According to r2SCAN meta-GGA, an O atom (bonded to 1 In and 3 Zn; 3.20 Å from the defect) at an O vacancy holding two H (charge 0; as two H on metals; the missing O was bonded to 3 In and 1 Zn; nearest metals In at 2.1 Å, Zn at 2.1 Å, In at 2.2 Å, In at 2.6 Å and Zn at 2.9 Å) in amorphous oxide of In and Zn in the atomic ratio 1:3 (remark: not checked against measurements; a learned potential made the glass; with the core hole its sign may differ) has an initial-state ΔBE(O 1s) vs. the O mean in the defect-free film of 0.26 eV and an initial-state ΔBE(O 1s) vs. the same atom without the defect of 0.07 eV.
At the r2SCAN meta-GGA level, an O atom (bonded to 1 Ga and 3 Zn; 3.05 Å from the defect) at an O vacancy (charge 0; the missing O was bonded to 4 Zn; nearest metals Zn at 1.7 Å, Zn at 1.9 Å, Zn at 1.9 Å, Zn at 3.0 Å and In at 3.4 Å) in amorphous In-Ga-Zn oxide (In:Ga:Zn = 1:1:4) (remark: not checked against measurements; a learned potential made the glass; with the core hole its sign may differ) shows an initial-state ΔBE(O 1s) vs. the O mean in the defect-free film of -0.09 eV and an initial-state ΔBE(O 1s) vs. the same atom without the defect of -0.01 eV.